DFT results

| Crystal | Symmetry | Method | Mean density of states in a window of roughly ±0.2 eV centred on EF [states/eV per atom] | Spin polarisation in the vicinity of the Fermi level [%] | Maximum site-projected spin moment [μB] |
|---|---|---|---|---|---|
| Ba2SbVO6 | P4/mmm | DFT (PBE) | 0.274 | 80.37 | 1.111 |